compound & symmetry & method & reflectance (450 nm) [%] & reflectance (550 nm) [%] & reflectance (633 nm) [%] & reflectance (650 nm) [%] \\
\hline
MgZn$_6$Ga$_6$ & P6/mmm, hexagonal & r2SCAN meta-GGA & 87 & 86 & 86 & 86 \\
AgAuF$_2$ & R$\bar{3}$m, rhombohedral & r2SCAN meta-GGA & 26 & 21 & 19 & 19 \\
Lu$_5$Re$_2$C$_7$ & Cmmm, orthorhombic & r2SCAN meta-GGA & 45 & 40 & 42 & 42 \\
TiNiIrZn & F$\bar{4}$3m, cubic & r2SCAN meta-GGA & 48 & 48 & 48 & 48 \\
NbMnPd$_2$ & P4/mmm, tetragonal & r2SCAN meta-GGA & 64 & 62 & 58 & 57 \\
Zr$_2$GaC MAX phase & - & r2SCAN meta-GGA & 46 & 45 & 49 & 50 \\
PdAg$_2$Bi & F$\bar{4}$3m, cubic & r2SCAN meta-GGA & 54 & 57 & 60 & 60 \\
ε-NiIn & P6/mmm & r2SCAN meta-GGA & 45 & 56 & 59 & 60 \\
C11b HfPd$_2$ & - & r2SCAN meta-GGA & 37 & 37 & 37 & 38 \\
YSc$_5$Zn$_4$ & P4/mmm, tetragonal & r2SCAN meta-GGA & 47 & 47 & 50 & 50 \\
CaLa$_2$SbN & P4/mmm, tetragonal & r2SCAN+rVV10 & 28 & 13 & 21 & 29 \\
ZrNi$_2$Rh & P4/mmm, tetragonal & r2SCAN meta-GGA & 64 & 63 & 58 & 57 \\